According to RPBE on r2SCAN geometries, the recoil ejection of F from the surface of H-terminated Si(111) (one H per surface Si) after addition of 0.9 HF per nm² (outward normal impulse on an outermost fluorine atom bound to 1 surface silicon atom, 1.15 nm² simulation cell at 0 K) (remark: the same calculation in r2SCAN missed its lab check on differences between elements' cohesive energies) has an unrelaxed removal energy of neutral F (all atoms fixed) of 5.58 eV.
According to rev-vdW-DF2//r2SCAN+rVV10, the reaction H2O(g) → O(surface) + H2(g) on O-covered Ru(0001) at a coverage of 7.9 O atoms/nm², starting from the clean surface (cell area 0.76 nm²) (remark: r2SCAN+rVV10 missed its lab check) has a mean reaction energy between zero coverage and this coverage of -0.39 eV.
According to RPBE, molybdenum cluster containing 5 atoms, supported on iridium(111) (most stable configuration found, no reaction with the surface) (remark: the same calculation in r2SCAN+rVV10 missed its lab check) has an energy per atom to break the cluster up completely into isolated adatoms on the surface of 0.30 eV, a per-atom energy with the bulk metal as zero of 0.76 eV, a cluster binding energy per atom with respect to atoms in vacuum (> 0 if bound) of 4.89 eV and a reaction energy for dissociation into adsorbed fragments of 3 and 2 atoms of 0.78 eV.
At the r2SCAN level, an In atom (bonded to 5 O; 3.74 Å from the defect) at an O vacancy holding one H (charge -1; as H on metal; the missing O was bonded to 2 In and 1 Ga; nearest metals Ga at 1.9 Å, In at 2.0 Å, In at 3.1 Å, Zn at 3.1 Å and In at 3.8 Å) in a-InGaZnO4 at a low density of 4.75 g/cm³ (remark: not checked against measurements; a learned potential made the glass; it may ionize in a larger cell; metals trap two of the electrons, and in HSE06 such forms are almost never as stable as charge +1; without the cell's charged background, about 0.2 eV higher per unit of positive charge; with the core hole its sign may differ) shows an In 1s XPS binding energy shift (initial-state approximation) referenced to the mean of all In sites in the defect-free film of 0.02 eV and an In 1s BE shift (initial state only, same atom, defective minus pristine) of 0.18 eV.